Computed values

ScZrAuIn (P4mm) by DFT (r2SCAN) -> average Bader volume of Sc 12.1 Å^3, average Bader volume of Zr 16.8 Å^3, average Bader volume of Au 26.2 Å^3, average Bader volume of In 27.9 Å^3
Sc6IrBi2 (P-62m) by DFT (r2SCAN) -> average Bader volume of Sc 13.9 Å^3, average Bader volume of Ir 41.9 Å^3, average Bader volume of Bi 42.2 Å^3